Formula	Space group	System	Functional	Remark	Result	measured
InSe	-	substitutional Sn on the In site (SnIn) in a sheet, substituted fraction x = 1/24	PBE	doubtful	total spin moment ms of the cell 0.500 μB; highest spin magnetic moment among all atomic sites 0.104 μB	-
rock-salt PbTe	Fm-3m	P substituting for Te, 1 in 16	PBEsol	-	lattice constant a 6.395 Å; average bond length at the dopant site (6 nearest neighbors) 2.960 Å; relative change in volume per atom -2.295 %	-
SnGeSi6O16	C2/m	-	SevenNet-0+D3(BJ) (machine-learned potential)	-	VRH shear modulus G 161.0 GPa; Hill-averaged Young's modulus 402.6 GPa; highest zone-center phonon frequency of the computed cell 921.5 cm^-1; enthalpy of mixing ΔH_mix from the C2/m end members SnSi3O8 and GeSi3O8 14.80 meV/atom; νH 0.250; vL (polycrystal) 9.897 km s⁻¹	-
CoNiCu2	Cm	-	AM05	-	electronic density of states near the Fermi level (within about 0.4 eV) 1.035 states/eV per atom; spin polarization P close to the Fermi level -62.01 %; highest spin magnetic moment among all atomic sites 1.670 μB	-
face-centered cubic Ti (001)	-	16.2 Å slab	MEAM (force field)	-	γ_surf 2.48 J/m^2	Ti (P63/mmc): mean surface energy 1.7 J/m²
RuRhAgAl	F-43m	-	PET-OMat-S (machine-learned potential)	-	vL (polycrystal) 5.035 km s⁻¹; speed of sound (shear waves, polycrystal) 2.284 km s⁻¹; Debye temperature from elastic constants 312.4 K	-
Al4SbP3	P-43m	-	PBE+D3(BJ)	-	me* 0.23 m₀	-
tetragonal SiS2 (110)	I-42d	12.0 Å slab	PBE	-	electron affinity (EA) 4.30 eV	-
Fe2Co	Fmmm	-	PBEsol	doubtful	electronic density of states near the Fermi level (within about 0.2 eV) 0.783 states/eV per atom	-
YNiO3	Pnma	-	PBE	-	net spin moment 0.19 μB/atom	-
Zr3CN2 (010)	Immm	6.9 Å slab	r2SCAN	-	WF 2.44 eV	-
Sn4S4Te3Se	P3m1	two-dimensional structure, N = 2 layers	PBEsol	doubtful	WF 4.91 eV	-
Co2HfSi2 (100)	I4/mmm	5.6 Å slab	PBE	-	γ_surf 2.55 J/m^2	-
HfMoAs2	Imm2	(010) surface, 5.3 Å film	PBEsol	-	γ_surf 2.22 J/m^2	-
Au2O3 (010)	Fdd2	12.8 Å slab	PBE+D3	doubtful: it includes the strain energy of another functional's geometry	γ_surf 1.49 J/m^2	-
LuNbSe4	P-6m2	substitutional Ta on the Nb site (TaNb), -1% biaxial strain in the (0001) plane, 1/4 doping	PBE	doubtful: it includes the strain energy of another functional's geometry	energy of substitution 0.23 eV	-
Pt4S2SbSe5	P3m1	dopants far apart	PBE	-	electronic density of states near the Fermi level (within about 0.4 eV) 0.266 states/eV per atom	-
Pb3CdS4	R-3m	-	PET-OMat-S (machine-learned potential)	-	lowest zone-center optical phonon frequency (negative if imaginary) 35.96 cm^-1	-
Mn2Sb (100)	P4/nmm	7.7 Å slab	MACE-MPA-0 (machine-learned potential)	not the ground state	γ_surf 1.00 J/m^2	-
Cd3Zn3S5Se	P3m1	neutral Cd-site vacancy (VCd) (site 2 of 3), 36-atom host supercell	PBEsol	-	average nearest-neighbor outward relaxation at the defect site -0.226 Å; maximum host-atom displacement 0.230 Å	-
AlIn5P6	P31m	-	PBE+D3	-	mh* (harmonic average over directions) 0.198 m₀	-
Mg2ZnO3 (10-10)	P-3m1	5.1 Å slab	LDA	-	electron affinity (EA) 4.14 eV	-
CoAuSi2	Pmn21	(010) surface, 16.4 Å film	PBE	-	γ_surf 1.15 J/m^2	-
Ni3Au2	R-3m	-	SevenNet-0 (machine-learned potential)	-	second-order elastic constant C44 21.98 GPa	-